Computed values

According to DFT-PBEsol, SnGe (P63mc, no. 186) has a volume of 28 Å³/atom.
At the PBE+D3(BJ) level, PbSnI6 (R3) shows a volume of 41 Å³/atom.